DFT results

According to DFT (r2SCAN), Nb5Al3 in I4/mcm has a shear modulus of elasticity of 66.3 GPa, a tensile modulus of 175 GPa, a Poisson's ratio of 0.32, a density of 6.58 g/cm3, a bulk modulus (K) of 164 GPa and an A^U of 1.6. At the r²SCAN+rVV10 level, CsNaPtBr₆ in P312, No. 149 shows a basal-plane hole effective mass of 6.8 m0 and a hole eff. mass (c direction) of 9.2 m0. At the hybrid DFT (HSE06) level, KPaCl6 in C2/m shows a calculated electronic band gap of 4.1 eV. At the DFT (r2SCAN) level, YSc2Mg in P4mm shows a site-resolved magnetic moment (Y) of -0.27 μ_B. At the DFT (r2SCAN) level, Mg₅Rh₂ in R3̄m, No. 166 shows a formation energy per atom of -0.4 eV atom⁻¹. At the DFT (r2SCAN) level, CsRbBi2O4 in C2 shows a minimum Bi–O interatomic distance of 2.08 Å, a minimum Rb–O interatomic distance of 2.91 Å and a minimum Cs–O interatomic distance of 2.94 Å. At the r²SCAN+rVV10 shifted to the HSE06 gap level, RbKTl2I4 in P2/m shows an index of refraction at 589 nm for light polarized perpendicular to the ab-plane of 2.07, a refractive index along the b axis at 589 nm of 2.09 and a refractive index at 589 nm for light polarized along a of 2.09. At the DFT (r2SCAN) level, Nb₁₀Si₆C in P3̄1m, No. 162 shows a 4d-projected local density of states at the Fermi level per eV per niobium atom of 0.74, a 3p-projected local density of states at the Fermi level per eV per silicon atom of 0.10 and a 2p-projected local density of states at the Fermi level per eV per carbon atom of 0.067.